{"formula": "amorphous In2O3", "case": "O atom (bonded to 3 In; 3.90 Å from the defect) at interstitial H (charge -1; as H on metal; nearest metals In at 1.7 Å, In at 2.0 Å, In at 3.0 Å, In at 3.1 Å and In at 3.1 Å)", "xc": "DFT (r2SCAN)", "remark": "such values missed their lab check; a learned potential made the glass; usually not the lowest form at this charge; includes a lasting rearrangement of the glass", "quadrupole coupling C_Q of ¹⁷O [MHz]": 4.99, "field-gradient asymmetry η": 0.35}
{"formula": "HfO2, polar orthorhombic phase (Pca21)", "case": "(001) film, +3% biaxial strain, homogeneous switching via Pbcm with O crossing the cation planes", "xc": "r2SCAN+rVV10", "mean travel of the anions relative to the cations [Å]": 0.748, "effective charge of an anion over its travel [e]": -2.13}